GeSi3 in Pmc21; DFT (r2SCAN); a: 3.865 Å; unit-cell edge length b: 6.694 Å; lattice constant c: 6.394 Å
Ta₂HfSi₆ in C222, (001)-oriented surface, 13.3 Å thick film; DFT (PBEsol); N(E) within ~0.2 eV of EF: 0.441 states/eV per atom